Fe2Ni (P-3m1), +2% biaxial strain in the (0001) plane by PET-OMat-S (machine-learned potential) -> V/N 11.7 Å3/atom
In2GaAl3Sb6 (#8) by DFT (PBE) -> V/N 32.1 Å3/atom